Simulation summary

| crystal | space group | case | theory | remark | result |
|---|---|---|---|---|---|
| SrTiGe2O7 | C2 | electrons as charge carriers | r²SCAN+SOC | The electrons are so heavy that they may hop rather than move in bands, which the calculation assumes | thermopower at 900 K for a doping level of 1e+18 cm⁻³ -821 μV/K; thermopower at 900 K for a doping level of 1e+19 cm⁻³ -623 μV/K; thermopower at 900 K for a doping level of 1e+20 cm⁻³ -424 μV/K; thermopower at 900 K for a doping level of 1e+21 cm⁻³ -222 μV/K |
| W2MoS6 | P3m1 | electrons as charge carriers | HSE06+SOC | - | thermopower at 900 K for a doping level of 1e+18 cm⁻³ -657 μV/K; thermopower at 900 K for a doping level of 1e+19 cm⁻³ -461 μV/K; thermopower at 900 K for a doping level of 1e+20 cm⁻³ -272 μV/K; thermopower at 900 K for a doping level of 1e+21 cm⁻³ -133 μV/K |
| delafossite AgRhO2 | R-3m | electrons as charge carriers | HSE06+SOC | - | thermopower at 900 K for a doping level of 1e+18 cm⁻³ -712 μV/K; thermopower at 900 K for a doping level of 1e+19 cm⁻³ -514 μV/K; thermopower at 900 K for a doping level of 1e+20 cm⁻³ -318 μV/K; thermopower at 900 K for a doping level of 1e+21 cm⁻³ -140 μV/K |
| K(HF)(H2PO4) | P2_1/c | mobile holes (h⁺) | HSE06+SOC | The holes are so heavy that they may hop rather than move in bands, which the calculation assumes | thermopower at 900 K for a doping level of 1e+18 cm⁻³ 815 μV/K; thermopower at 900 K for a doping level of 1e+19 cm⁻³ 617 μV/K; thermopower at 900 K for a doping level of 1e+20 cm⁻³ 418 μV/K; thermopower at 900 K for a doping level of 1e+21 cm⁻³ 220 μV/K |
| Zr2RuPtSb2 | I-42d | holes | HSE06+SOC | - | thermopower at 900 K for a doping level of 1e+18 cm⁻³ 752 μV/K; thermopower at 900 K for a doping level of 1e+19 cm⁻³ 554 μV/K; thermopower at 900 K for a doping level of 1e+20 cm⁻³ 361 μV/K; thermopower at 900 K for a doping level of 1e+21 cm⁻³ 192 μV/K |
| Ca2AsI | R-3m | electrons as charge carriers | HSE06+SOC | - | thermopower at 900 K for a doping level of 1e+18 cm⁻³ -641 μV/K; thermopower at 900 K for a doping level of 1e+19 cm⁻³ -444 μV/K; thermopower at 900 K for a doping level of 1e+20 cm⁻³ -250 μV/K; thermopower at 900 K for a doping level of 1e+21 cm⁻³ -93 μV/K |
| CaMg(AsO4)F | C2/c | holes | r²SCAN+SOC | The holes are so heavy that they may hop rather than move in bands, which the calculation assumes | thermopower at 900 K for a doping level of 1e+18 cm⁻³ 894 μV/K; thermopower at 900 K for a doping level of 1e+19 cm⁻³ 695 μV/K; thermopower at 900 K for a doping level of 1e+20 cm⁻³ 497 μV/K; thermopower at 900 K for a doping level of 1e+21 cm⁻³ 300 μV/K |
| Ba3PtAl10O20 | C2/m | holes | HSE06+SOC | - | thermopower at 900 K for a doping level of 1e+18 cm⁻³ 711 μV/K; thermopower at 900 K for a doping level of 1e+19 cm⁻³ 512 μV/K; thermopower at 900 K for a doping level of 1e+20 cm⁻³ 312 μV/K; thermopower at 900 K for a doping level of 1e+21 cm⁻³ 94 μV/K |
| Ba4Sn2O | P2_1/m | mobile holes (h⁺) | r²SCAN+SOC | The undoped crystal's own electrons and holes change the coefficient by 10 μV/K or more up to 10²⁰ per cm³ at 300 K, up to 10²⁰ at 600 K and up to 10²⁰ at 900 K, and the second set's often at heavier doping and lower temperature too. Those values, of which some even have their sign reversed, hang on the overlap, and on giving electrons and holes the same relaxation time. r2SCAN can close a real gap. HSE06 gives these bands no gap | thermopower at 900 K for a doping level of 1e+18 cm⁻³ -22 μV/K; thermopower at 900 K for a doping level of 1e+19 cm⁻³ -20 μV/K; thermopower at 900 K for a doping level of 1e+20 cm⁻³ -2 μV/K; thermopower at 900 K for a doping level of 1e+21 cm⁻³ 33 μV/K |
| double perovskite Ba2YBiO6 | Fm-3m | electrons | HSE06+SOC | - | thermopower at 900 K for a doping level of 1e+18 cm⁻³ -661 μV/K; thermopower at 900 K for a doping level of 1e+19 cm⁻³ -463 μV/K; thermopower at 900 K for a doping level of 1e+20 cm⁻³ -269 μV/K; thermopower at 900 K for a doping level of 1e+21 cm⁻³ -103 μV/K |
| LaSb3O9 | Cmcm | electrons as charge carriers | HSE06+SOC | - | thermopower at 900 K for a doping level of 1e+18 cm⁻³ -508 μV/K; thermopower at 900 K for a doping level of 1e+19 cm⁻³ -312 μV/K; thermopower at 900 K for a doping level of 1e+20 cm⁻³ -137 μV/K |
| Ruddlesden-Popper Ba4Zr3S10 | I4/mmm | mobile holes (h⁺) | r²SCAN+SOC | The undoped crystal's own electrons and holes change the coefficient by 10 μV/K or more up to 10¹⁸ per cm³ at 600 K and up to 10¹⁹ at 900 K, and the second set's often at heavier doping and lower temperature too. Those values, of which some even have their sign reversed, hang on the gap, and on giving electrons and holes the same relaxation time. r2SCAN usually makes a gap too narrow. HSE06 gives these bands a gap of 1.18 eV | thermopower at 900 K for a doping level of 1e+18 cm⁻³ -266 μV/K; thermopower at 900 K for a doping level of 1e+19 cm⁻³ 349 μV/K; thermopower at 900 K for a doping level of 1e+20 cm⁻³ 372 μV/K; thermopower at 900 K for a doping level of 1e+21 cm⁻³ 176 μV/K |
| orthorhombic CaTiO3 | - | electrons as charge carriers | r²SCAN+SOC | - | thermopower at 900 K for a doping level of 1e+18 cm⁻³ -784 μV/K; thermopower at 900 K for a doping level of 1e+19 cm⁻³ -586 μV/K; thermopower at 900 K for a doping level of 1e+20 cm⁻³ -388 μV/K; thermopower at 900 K for a doping level of 1e+21 cm⁻³ -195 μV/K |
| LiZnSb | F-43m | electrons as charge carriers | HSE06+SOC | - | thermopower at 900 K for a doping level of 1e+18 cm⁻³ -693 μV/K; thermopower at 900 K for a doping level of 1e+19 cm⁻³ -499 μV/K; thermopower at 900 K for a doping level of 1e+20 cm⁻³ -313 μV/K; thermopower at 900 K for a doping level of 1e+21 cm⁻³ -163 μV/K |
| BiGeTe3 | P-31m | electrons as charge carriers | HSE06+SOC | - | thermopower at 900 K for a doping level of 1e+18 cm⁻³ -80 μV/K; thermopower at 900 K for a doping level of 1e+19 cm⁻³ -153 μV/K; thermopower at 900 K for a doping level of 1e+20 cm⁻³ -139 μV/K |
| ZnBeO2 | I-42d | electrons as charge carriers | HSE06+SOC | - | thermopower at 900 K for a doping level of 1e+18 cm⁻³ -516 μV/K; thermopower at 900 K for a doping level of 1e+19 cm⁻³ -320 μV/K; thermopower at 900 K for a doping level of 1e+20 cm⁻³ -142 μV/K |